[DD-PBE0 on HSE06 geometries] hexagonal lanthanum(III) oxide, F_{O}-V_{O}, charge -3, spin 1, on the O site with 6 La at a mean 2.73 Å and the O site with 4 La at a mean 2.39 Å, about C1 symmetry, nucleus: La with 5 O at 2.36 to 3.12 Å and 1 F at 2.94 Å, 3.84 Å from the atom with the most spin (remark: hardly checked against measurements for such a metal; the ground state is unsure; the orbital term is left out, and may be large; the isotropic part lacks core polarization): isotropic ¹³⁹La hyperfine coupling a = 53.0 MHz, axial ¹³⁹La hyperfine coupling b (A∥ = a + 2b) = 6.89 MHz